MACE-MPA-0 (machine-learned potential) gives In7NAs6 in R3m, no. 160 ((0001) in-plane biaxial strain of -1.6%) a cell volume per atom of 27 Å³ per atom.
GGA-PBEsol predicts that KAsN2 in Fd-3m, no. 227 has a cell volume per atom of 16 Å³ per atom.
GGA-PBEsol predicts that HfCoGa5 in P4/mmm, no. 123 has a cell volume per atom of 15 Å³ per atom.
PET-OMat-S (machine-learned potential) predicts that Lu3ZrAs4 in Cmmm, no. 65 has a cell volume per atom of 22 Å³ per atom.